When an Al atom (bonded to 4 O at 1.72 to 1.77 Å; 2.0 Å from the defect's centre; 1.1 Å into the amorphous Al2O3 from the interface) at an O vacancy (charge +2; 0.5 Å into the amorphous Al2O3 from the interface) in a stack of amorphous Al2O3 capped with amorphous ZrO2 is calculated with r2SCAN ΔSCF on HSE06 geometries (remark: atoms' shifts narrowly missed their lab check; one small model of the interface; includes a wider rearrangement of the stack; the frozen core made Al's shifts 12% off in test molecules), the core-level Al 2p binding-energy shift (relative to the same atom without the defect) is 0.33 eV.
We ran r2SCAN on a Be_Si-Ti_Si pair in 4H-carborundum (on the hexagonal site of Si and the quasi-cubic site of Si, net spin 2 μB at charge 0 and 1 μB at charge -1) (remark: the spin is unsure; this method missed its lab check) and found that its transition level above valence band (0/-1) is 0.21 eV and its transition level below conduction band (0/-1) is 2.40 eV.
When Cu(hfac)(vtms) adsorbed on Al/Cu-terminated θ-CuAl2(101) (hfac: hexafluoroacetylacetonate, vtms: vinyltrimethylsilane, SiC5H12) is calculated with r2SCAN+rVV10//rev-vdW-DF2 (remark: the same calculation in rev-vdW-DF2 missed its lab check on binding energies; some starts fell apart, so it may be short-lived), the harmonic free energy of adsorption at 10 Pa (200 °C) is -1.05 eV, the harmonic free energy of adsorption at 10 Pa (300 °C) is -0.75 eV and the harmonic free energy of adsorption at 10 Pa (400 °C) is -0.46 eV.
We ran r2SCAN on Hg_Sn in cassiterite (tin(IV) oxide) (in its lowest form at each charge) (remark: one charge would lose its carrier to a band; not checked against measurements) and found that its transition level above valence band (+1/0) is -0.02 eV, its pressure coefficient of the transition level's height above the valence band (+1/0) is 21 meV/GPa and its pressure coefficient of the transition level's depth below the conduction band (+1/0) is 33 meV/GPa.